{"formula": "Ga1 Pb7 Sn1", "sg": "P312", "xc": "WC", "remark": "doubtful: it includes the strain energy of another functional's geometry", "excess enthalpy over a mechanical mixture of P3̄1m Pb₇Sn₂ and P3̄1m Pb₇Ga₂ [meV atom⁻¹]": -9.527}